Simulation summary

| Compound | Space group | System | Method | Formation enthalpy [eV/atom] | observed |
|---|---|---|---|---|---|
| Zn₆Ba₃Si₄TeO₂₀ | C2/m, #12 | - | DFT (r2SCAN) | -2.45 | - |
| molybdenum technetium carbide (Mo₃TcC₄) | P6̄m2, #187 | - | DFT (r2SCAN) | -0.13 | - |
| magnesium chloride (MgCl₂) | P4₂/nmc, #137 | - | r2SCAN+rVV10 | -2.11 | MgCl2 (CdCl2 type, R-3m): formation enthalpy -642 kJ/mol, or -2.22 eV/atom |
| intermetallic Ba₄Sr₂Al₉ | R3̄m, #166 | - | DFT (r2SCAN) | -0.28 | - |
| InTiO₆As | P1̄, #2 | - | DFT (r2SCAN) | -2.10 | - |
| intermetallic PrMg₁₂ | I4/mmm, #139 | - | DFT (r2SCAN) | -0.06 | - |
| intermetallic BaPt₂ | P6/mmm, #191 | - | r2SCAN+rVV10 | -0.79 | - |
| Li3N | P63/m | - | DFT (r2SCAN) | -0.41 | Li3N (hexagonal, P6/mmm): formation enthalpy -164.8 kJ/mol (298 K) |
| gallium hafnium zirconium selenide (Ga₂HfZrSe₂) | P4mm, #99 | - | r2SCAN+rVV10 | -1.05 | - |
| BaTlOBr | C2/m, #12 | - | rev-vdW-DF2 | -1.80 | - |
| CaYPb | I4/mmm | - | DFT (PBE) | -0.48 | - |
| cadmium zinc tin fluoride (CdZnSnF₆) | P4̄2₁m, #113 | - | DFT (r2SCAN) | -2.44 | - |
| InAsO4 | Pnma | - | DFT (r2SCAN) | -1.59 | InAsO4 (phase not stated): formation enthalpy -233.8 kcal/mol (298 K) |
| intermetallic ThAl₄ | I4/mmm, #139 | - | DFT (r2SCAN) | -0.28 | - |
| TiTeSe₄ | C2/m, #12 | - | optB86b-vdW | -0.56 | - |
| NbTe₂I₂ | C2/m, #12 | - | vdW-DF-cx | -0.39 | - |
| rubidium potassium indium oxide (Rb₂K₂In₂O₃) | P1̄, #2 | - | optB86b-vdW | -1.23 | - |
| AlInSiSe₄ | I222, #23 | - | hybrid DFT (HSE06) | -0.70 | - |
| VO(PO4) | P4/n | - | r2SCAN+rVV10 | -2.46 | VO(PO4) (phase not stated): formation enthalpy -1658.5 kJ/mol, or -2.4556 eV/atom (298 K) |
| intermetallic AcNiAl | P6̄2m, #189 | - | DFT (r2SCAN) | -0.38 | - |
| SnZr₂C MAX phase | - | - | r2SCAN+rVV10 | -0.92 | - |
| Mn3Fe6Ga3Ge2 | Amm2 | - | DFT (r2SCAN) | -0.11 | - |
| lanthanum copper germanide (LaCu₂Ge₂) | I4/mmm, #139 | - | DFT (r2SCAN) | -0.61 | - |
| niobium sulfide (Nb₃S₄) | P6₃/m, #176 | - | DFT (PBE) | -1.15 | - |
| Hf₂N₂Po | P3̄m1, #164 | - | DFT (PBEsol) | -1.39 | - |
| barium zinc oxide (Ba₂ZnO₃) | Immm, #71 | - | DFT (r2SCAN) | -2.33 | - |
| magnesium tungsten oxide (MgWO₄) | F4̄3m, #216 | - | rev-vdW-DF2 | -2.48 | MgWO4 (P2/c): formation enthalpy -1517 kJ/mol (298 K) |
| WSeBr | F4̄3m, #216 | - | DFT (r2SCAN) | -0.52 | - |
| Pt2Si | Pnma | - | DFT (r2SCAN) | -0.65 | Pt2Si (I4/mmm): formation enthalpy -213.4 kJ/mol |
| potassium sodium aluminum hydride (K₂NaAlH₆) | Fm3̄m, #225 | - | DFT (r2SCAN) | -0.34 | - |
| PbO2 | Fm-3m | - | DFT (PBE) | -0.68 | PbO2 (tetragonal, P42/mnm): formation enthalpy -277.4 kJ/mol (298 K) |
| cobalt nickel silicide (CoNiSi₄) | P4/mmm, #123 | spin-unpolarized | DFT (r2SCAN) | -0.42 | - |